HfO2/SiO2 on Si(110), O atom (bonded to 3 Si at 1.77 to 1.96 Å; 2.0 Å from the defect's centre; 1.0 Å into the amorphous SiO2 from the Si/SiO2 interface at the channel's upper face) at a Si dangling bond (backed by three Si, a centre of the Pb family) (charge +1; 0.5 Å into the Si from the Si/SiO2 interface at the channel's upper face) in a stack by PBEsol ΔSCF on HSE06 geometries (remark: atoms' shifts narrowly missed their lab check; one small model of the interface) -> O 1s XPS chemical shift from the mean line inside the amorphous SiO₂ on the top face of the channel in the defect-free stack 0.82 eV, initial-state part of the O 1s shift (relative to the mean line inside the amorphous SiO2 on the channel's upper face without the defect) 1.96 eV, final-state (screening) part of the O 1s shift (relative to the mean line inside the amorphous SiO2 on the channel's upper face without the defect) -1.14 eV
SiO₂-covered Si(001) (model #3), O atom (bonded to 2 Si at 1.65 to 1.66 Å with an angle of 156°; 1.9 Å from the defect's centre; at the interface) at a Si vacancy (charge 0; 0.6 Å into the Si from the interface) in a stack by PBEsol ΔSCF on HSE06 geometries (remark: atoms' shifts narrowly missed their lab check; one small model of the interface; includes a wider rearrangement of the stack; atoms move off their sites) -> O 1s BE shift vs. the same atom without the defect 0.11 eV, initial-state part of the defect-induced O 1s BE shift (same atom, with vs. without the defect) 0.02 eV, final-state (screening) contribution to the O 1s binding energy shift relative to the same atom in the defect-free structure 0.09 eV
Si(100)-(2×1):H,OH with one of each on every dimer and all OH along the same edge of the row, reacted Zr(NMe2)4 (turned into C8H25N4Zr (with H from the slab, on O)), adsorbed at an areal density of 0.85/nm² by r2SCAN on r2SCAN+rVV10 geometries (remark: other products may be lower) -> vacuum level (VL) shift due to the adsorbate, referenced to the adsorbate-free surface -0.58 eV
gas-phase reaction ZrCl4 + H2O → ZrCl3(OH) + HCl by PBE0-D3(BJ) (remark: not checked against measurements) -> ΔH_rxn at 298 K 16.9 kJ/mol, entropy of reaction at 298 K and 1 bar 16 J/(mol K)
reaction SiF₃N(CH₃)₂* → N(CH₃)₂* + SiF₃* on Si-terminated MnP-type RhSi(011) (axes b < a < c) by RPBE//rev-vdW-DF2 -> energy of the activated complex relative to the reactant in the gas phase 0.59 eV
reaction Ru(cymene)(tmm)* → Ru(tmm)* + cymene* on Ru(0001), cymene: p-cymene, tmm: trimethylenemethane by harmonic transition-state theory on optB88-vdW//rev-vdW-DF2 (remark: the same calculation in rev-vdW-DF2 missed its lab check on barriers; DFT didn't follow the whole path; the saddle is mainly another motion than the bond's breaking) -> log₁₀ of the forward rate constant kf (s⁻¹) at 200 °C 4.0, log₁₀ of the forward rate constant kf (s⁻¹) at 300 °C 5.6, log₁₀ of the forward rate constant kf (s⁻¹) at 400 °C 6.6, log10 of the reverse rate constant in s⁻¹ at 300 °C, per site at unit coverages -18.5, log10 of the reactive sticking probability at 300 °C 0.0
corundum-type Ga₂O₃, indium at the gallium position, zero net charge by r²SCAN -> on-site IFC of In (softest axis) 17.6 eV/Å², on-site force constant of In along the intermediate principal axis 24.7 eV/Å², on-site force constant of In along the stiffest direction 24.7 eV/Å²
am-InGaZnO₄, Ga atom (bonded to 4 O; 3.47 Å from the defect) at an O vacancy holding two H (charge 0; as two H on metals; the missing O was bonded to 3 In and 1 Ga; nearest metals Ga at 1.7 Å, In at 2.1 Å, In at 2.3 Å, In at 2.6 Å and Zn at 3.4 Å) by r²SCAN (remark: not checked against measurements; a learned potential made the glass; with the core hole its sign may differ) -> Ga 1s binding energy shift in the initial-state approximation, relative to the Ga mean in the pristine film 0.17 eV, ΔEB(Ga 1s, initial state) with respect to the same site in the defect-free cell 0.12 eV
gas-phase dissociative electron attachment e⁻ + MeNHNH2 → CH3NNH2 + H⁻, parent molecule: methylhydrazine by CCSD(T)//ωB97X-D3(BJ) (remark: not checked against measurements) -> 0 K thermochemical limit for the reaction 2.61 eV
hydroxylated bixbyite-phase In₂O₃(111) with 3.4 × 10¹⁴ bridging OH per cm², loss peak (mostly the O-H stretch of OH bonded to three In) in the infrared difference spectrum (after less before, reacting groups only, field normal to the surface, 20 cm-1 line width) of the step O-H* + MoO2Cl2 → O-MoO2Cl* + HCl, in-plane cell area of 1.8 nm² by r2SCAN+rVV10 (remark: such values missed their lab check in r2SCAN+rVV10; the product may have lower forms) -> harmonic frequency 3776 1/cm
HfBr4 adsorbed on amorphous SiO2 with 4.1 Si-CH3 per nm², coverage 0.69 per nm², intact by r2SCAN+rVV10 (remark: not checked against measurements; one small patch, and a learned potential made the glass) -> adsorption energy (negative if bound) -0.89 eV
unfunctionalized (101̄0) face of ZnO in the wurtzite structure, surface Zn atom (bonded to 3 O, and to N of the adsorbate; 0.1 Å below the adsorbate-free surface's top heavy atom; one of 2 alike) beside the adsorbed product of the step Hf(NEtMe)4 → Hf(NEtMe)3* + NEtMe*, adsorbed at an areal density of 0.75/nm² by r2SCAN ΔSCF on r2SCAN+rVV10 geometries (remark: its lab check passed, but had no case like this; the product may have lower forms) -> ΔEB(Zn 2p3/2) relative to the substrate line 0.36 eV, Zn 2p3/2 core-level shift excluding final-state screening, relative to the same line of the substrate 0.49 eV, core-hole screening contribution to the Zn 2p3/2 BE shift relative to the substrate signal -0.13 eV
AsGa (space group F4̄3m, No. 216), C_Ga at the Ga core of the 30° Shockley partial dislocation, Burgers vector 1/6⟨112⟩, line along ⟨110⟩, glide plane (111), core structure: glide set, with its core atoms paired along the line, one defect per 16.0 Å of line by HSE06 on r2SCAN geometries (remark: not checked against measurements) -> most stable charge state at the dislocation core with the Fermi level at mid-gap 1 e, most stable charge state in the bulk with the Fermi level at mid-gap 1 e, +1/0 charge-state transition energy in the bulk crystal, away from the dislocation, referenced to the bulk valence band edge 1.20 eV, 0/-1 charge-state transition energy in the bulk crystal, away from the dislocation, referenced to the bulk valence band edge 1.21 eV
polar Pca2₁ phase of HfO₂ with 3.12 cat.% Sr and compensating vacancies on 1.56% of O sites, Hf₃₁SrO₆₃ SQS supercell, one configuration, matched to the polar phase's (111) plane at -1% biaxial strain, own lowest-energy orientation by r2SCAN+rVV10 -> V/N_cation 32.97 Å³, half the trace of the in-plane stress tensor (tensile positive) -4.0 GPa
free-standing (110) film of 7 cation layers cut from zinc blende (F-43m) GaN, hkl relative to a 4.5 Å × 4.5 Å × 4.5 Å cell, unpassivated by r2SCAN+rVV10 (remark: the same calculation in HSE06 missed its lab check; the k-mesh can miss a band edge) -> ionization energy from the bulk VBM averaged over both surfaces 6.17 eV
neutral hydrolysis of the Si(OH)₂-Si backbond in water on an edge of the H-capped Si10 cage model of Si(100), neat H₂O, direct path not via an adduct, 3 added explicit H₂O by LC-ωPBE-D3(BJ)/SMD//B3LYP-D4 (remark: this method missed its lab check) -> Gibbs energy of activation at 25 °C taken as the largest increase from the reactants or any preceding minimum 81.8 kJ/mol, log10 of the reaction rate per bond in 1/s from the Eyring equation for pure water at 25 °C -1.5
otherwise unpassivated AlAs(110) surface, reaction PH3(g) + CH3* → PH2* + CH4(g) (exchange with a surface group; the molecule's H atom bonds to the surface group's C atom, and the rest of the molecule stays on the surface) at a surface Al atom, H bonded to a neighbouring As, A = 1.36 nm² per cell by r2SCAN+rVV10 -> R(H-C) in the transition-state geometry, new bond 1.40 Å, d(P–H) at the TS (bond cleaved) 1.79 Å, d(Al–C) at the TS (bond cleaved) 2.11 Å, minimum possible magnitude of the imaginary frequency at the saddle point 1144 1/cm
Mo(110) bearing 0.9 terrace I per nm², etch step *Mo + *I → MoI(g) (the Mo is an adatom, and takes I from the terrace), surface area of 1.12 nm² per cell by RPBE//r2SCAN+rVV10 (remark: not checked against measurements; the open-shell product is less sure) -> maximum energy climb along the path through desorption, from any state to a later one 5.04 eV
amorphous Al₂O₃ with 7.2×10¹⁴ OH/cm², reaction O-H* + MoF6 → O-MoF5* + HF at a full inhibitor layer of bis(dimethylamino)dimethylsilane (bound by SiMe2(NMe2)2 + H* → SiC4H12N* + C2H7N; 1.8 per nm²), A = 1.11 nm² per cell by HSE06-D3(BJ)//r2SCAN+rVV10 (remark: not checked against measurements; one patch of a glass that a learned potential made; the slab has a lower form) -> E(adsorbed products) − E(separated reactants) -2.01 eV, ΔE, separated reactants → separated products -1.27 eV
zinc-blende InP (space group F4̄3m, No. 216), iron at the indium position by r2SCAN+rVV10 -> number of singly occupied orbitals in the 0 charge state 5, number of singly occupied orbitals in the -1 charge state 4, Fe site-projected magnetic moment inside the PAW augmentation sphere, defect charge 0 3.58 μ_B, Fe site-projected magnetic moment inside the PAW augmentation sphere, defect charge -1 3.28 μ_B
F substituting for O in a stack of amorphous HfO₂ sandwiched between TiN(001) electrodes, with 5.2 nm⁻² of excess O, site coordinated to 1 Hf and 1 Ti, 1.9 Å from the electrode's surface plane at interface 1, 8.6×10¹³ cm⁻² by LAK (remark: one site in one model; only its sign was checked against measurements) -> ΔΦB,n (> 0 when the effective work function increases) -0.10 eV
splitting of adsorbed MoOI₄ into adsorbed MoOI₃ and one iodine adatom on the silicon-terminated (101̄1) plane of hexagonal MoSi₂ by rev-vdW-DF2 (remark: this method missed its lab check; the saddle has no imaginary mode on a rigid slab; the saddle is mainly another motion than the bond's breaking; further bonds break past the saddle) -> activation energy from the adsorbed reactant 0.18 eV, energy of the activated complex relative to the reactant in the gas phase -3.81 eV
β-N₄Si₃, yttrium at the silicon position, total spin moment of 2 μB in the +1 charge state and 1 μB in the 0 charge state by DD-r2SCAN (remark: it has rearranged away from the named sites; such values missed their lab check) -> reorganisation energy λ for q = +1, starting at the q = 0 equilibrium geometry 0.81 eV, SHR in charge state +1, from the geometry of charge state 0 13, effective harmonic phonon energy of the q = +1 potential energy curve in the +1/0 configuration coordinate diagram 51 meV, reorganisation energy λ for q = 0, starting at the q = +1 equilibrium geometry 1.01 eV, SHR in charge state 0, from the geometry of charge state +1 15, effective harmonic phonon energy of the q = 0 potential energy curve in the +1/0 configuration coordinate diagram 58 meV
Ru atom inserted into amorphous SiOCN containing 11% H, charge +2, Fermi level at the gap centre, ⟨lowest-energy site⟩ averaged over the simulation cells by r2SCAN+rVV10 on r2SCAN geometries (remark: not checked against measurements; the glass is a bond-switching model) -> heat of solution relative to bulk Ru 6.17 eV, solution energy (atomic Ru reference) -0.50 eV